DFT results

formula  method  remark  result
La<sub>10.8</sub>Hf<sub>9.7</sub>Al<sub>8.9</sub>Zr<sub>7.8</sub>O<sub>59</sub>N<sub>3.8</sub> glass  r2SCAN+rVV10  a learned potential made the glass  mean Born charge (Al) 2.87 e; mean Born charge (Hf) 4.75 e; mean Born charge (La) 4.19 e; mean Born charge (N) -2.97 e; mean Born charge (O) -2.42 e; mean Born charge (Zr) 4.80 e
amorphous Si74Y26 oxynitride with 58% N  r2SCAN+rVV10  a learned potential made the glass  mean Born charge (N) -2.43 e; mean Born charge (O) -2.09 e; mean Born charge (Si) 3.19 e; mean Born charge (Y) 3.67 e
(Zr<sub>0.33</sub>Si<sub>0.31</sub>Ti<sub>0.19</sub>Hf<sub>0.17</sub>)O<sub>2</sub> glass  r2SCAN+rVV10  a learned potential made the glass  mean Born charge (Hf) 4.94 e; mean Born charge (O) -2.24 e; mean Born charge (Si) 3.65 e; mean Born charge (Ti) 4.57 e; mean Born charge (Zr) 5.03 e
silicon aluminum germanium oxide glass (Si<sub>0.54</sub>Al<sub>0.28</sub>Ge<sub>0.18</sub>O<sub>1.86</sub>)  r2SCAN+rVV10  a learned potential made the glass  mean Born charge (Al) 2.68 e; mean Born charge (Ge) 3.22 e; mean Born charge (O) -1.65 e; mean Born charge (Si) 3.22 e
Hf<sub>24.9</sub>Sr<sub>8.6</sub>Sc<sub>5.5</sub>O<sub>50.1</sub>N<sub>11</sub> glass  r2SCAN+rVV10  a learned potential made the glass  mean Born charge (Hf) 4.61 e; mean Born charge (N) -3.00 e; mean Born charge (O) -2.47 e; mean Born charge (Sc) 3.61 e; mean Born charge (Sr) 2.60 e
amorphous Zr36Hf26La26Mg12 oxide  r2SCAN+rVV10  a learned potential made the glass  mean Born charge (Hf) 4.84 e; mean Born charge (La) 4.24 e; mean Born charge (Mg) 2.13 e; mean Born charge (O) -2.51 e; mean Born charge (Zr) 4.94 e
Se-S-Ge glass (30 at.% S and 16 at.% Ge, balance Se)  r2SCAN+rVV10  a learned potential made the glass  mean Born charge (Ge) 2.38 e; mean Born charge (S) -0.75 e; mean Born charge (Se) -0.30 e
titanium silicon niobium oxide glass (Ti<sub>0.37</sub>Si<sub>0.33</sub>Nb<sub>0.3</sub>O<sub>2.15</sub>)  r2SCAN+rVV10  a learned potential made the glass  mean Born charge (Nb) 5.87 e; mean Born charge (O) -2.23 e; mean Born charge (Si) 3.91 e; mean Born charge (Ti) 4.73 e
Si-La-O glass (cation ratio Si:La = 89:11)  r2SCAN+rVV10  a learned potential made the glass  mean Born charge (La) 3.68 e; mean Born charge (O) -1.70 e; mean Born charge (Si) 3.27 e
Al<sub>30.2</sub>Hf<sub>7.8</sub>Si<sub>5.2</sub>O<sub>28.4</sub>N<sub>28.4</sub> glass  r2SCAN+rVV10  a learned potential made the glass  mean Born charge (Al) 2.78 e; mean Born charge (Hf) 4.42 e; mean Born charge (N) -2.56 e; mean Born charge (O) -2.16 e; mean Born charge (Si) 3.19 e
Ti-Zn-Ta-O glass (cation ratio Ti:Zn:Ta = 76:17:7)  r2SCAN+rVV10  a learned potential made the glass  mean Born charge (O) -2.61 e; mean Born charge (Ta) 6.42 e; mean Born charge (Ti) 5.24 e; mean Born charge (Zn) 2.47 e
Al-Si-O glass (cation ratio Al:Si = 77:23)  r2SCAN+rVV10  a learned potential made the glass  mean Born charge (Al) 2.76 e; mean Born charge (O) -1.77 e; mean Born charge (Si) 3.13 e
Si-Sr-Mg-O glass (cation ratio Si:Sr:Mg = 77:14:9)  r2SCAN+rVV10  a learned potential made the glass  mean Born charge (Mg) 1.95 e; mean Born charge (O) -1.67 e; mean Born charge (Si) 3.17 e; mean Born charge (Sr) 2.42 e
silicon lanthanum boron oxide glass (Si<sub>0.6</sub>La<sub>0.24</sub>B<sub>0.16</sub>O<sub>1.8</sub>)  r2SCAN+rVV10  a learned potential made the glass  mean Born charge (B) 2.23 e; mean Born charge (La) 3.91 e; mean Born charge (O) -1.80 e; mean Born charge (Si) 3.25 e
zinc silicon tungsten oxide glass (Zn<sub>0.66</sub>Si<sub>0.26</sub>W<sub>0.08</sub>O<sub>1.42</sub>)  r2SCAN+rVV10  a learned potential made the glass  mean Born charge (O) -1.84 e; mean Born charge (Si) 3.20 e; mean Born charge (W) 4.73 e; mean Born charge (Zn) 2.13 e
Te-Se-Sb glass (38 at.% Se and 23 at.% Sb, balance Te)  r2SCAN+rVV10  a learned potential made the glass  mean Born charge (Sb) 3.57 e; mean Born charge (Se) -2.18 e; mean Born charge (Te) 0.02 e